Computed values

crystal & space group & system & method & remark & result \\
\hline
Lu2Ni2In & #65 & (101)-oriented top face, current direction [10-1], single-crystalline, specularity p = 0, a axis shorter than b & r2SCAN + a Boltzmann size-effect model & not checked against measurements; its bulk resistivity comes from a calculation that missed its lab check & resistivity of a 5 nm wide square wire at 295 K 32.7 μΩ·cm; resistivity of a 10 nm wide square wire at 295 K 21.7 μΩ·cm; resistivity of a 20 nm wide square wire at 295 K 16.1 μΩ·cm \\
LuCu2 & #74 & Fuchs–Sondheimer p = 0, no grain-boundary scattering, averaged over orientations & r2SCAN + a Boltzmann size-effect model & not checked against measurements; its bulk resistivity comes from a calculation that missed its lab check & resistivity of a 5 nm wide square wire at 295 K 47.2 μΩ·cm; resistivity of a 10 nm wide square wire at 295 K 33.4 μΩ·cm; resistivity of a 20 nm wide square wire at 295 K 26.5 μΩ·cm; resistivity of a 50 nm wide square wire at 295 K 22.5 μΩ·cm \\
WPt2 & #71 & Fuchs–Sondheimer p = 0, no grain-boundary scattering, averaged over orientations & RPBE + a Boltzmann size-effect model & not checked against measurements; its bulk resistivity comes from a calculation that missed its lab check & resistivity of a 5 nm wide square wire at 295 K 50.7 μΩ·cm; resistivity of a 10 nm wide square wire at 295 K 37.1 μΩ·cm; resistivity of a 20 nm wide square wire at 295 K 30.3 μΩ·cm; resistivity of a 50 nm wide square wire at 295 K 26.3 μΩ·cm \\
MoCo2B4 & Immm & (100) top surface, current along [010], single crystal with fully diffuse surfaces & r2SCAN + a Boltzmann size-effect model & not checked against measurements; its bulk resistivity comes from a calculation that missed its lab check & resistivity of a 5 nm wide square wire at 295 K 26.2 μΩ·cm; resistivity of a 10 nm wide square wire at 295 K 17.6 μΩ·cm; resistivity of a 20 nm wide square wire at 295 K 13.2 μΩ·cm \\
Nb5B6 & #65 & (001)-oriented top face, current direction [100], single-crystalline, specularity p = 0, a axis shorter than b & r2SCAN + a Boltzmann size-effect model & not checked against measurements; its bulk resistivity comes from a calculation that missed its lab check & resistivity of a 5 nm wide square wire at 295 K 31.8 μΩ·cm; resistivity of a 10 nm wide square wire at 295 K 21.2 μΩ·cm; resistivity of a 20 nm wide square wire at 295 K 15.8 μΩ·cm \\